Crystal; Case; Theory; Remark; Charge state with the lowest formation energy at every Fermi level in the In0.5Ga0.5As gap [e]
V_O near the Al2O3/In0.5Ga0.5As(001) interface (As-terminated In0.5Ga0.5As); depth 5.2 Å into a-Al2O3 above interface 1, the upper In0.5Ga0.5As(001) face with As termination, bonded to 3 Al; HISS; "one site in one model; shallow levels aren't counted; a lower structure may be missing"; 2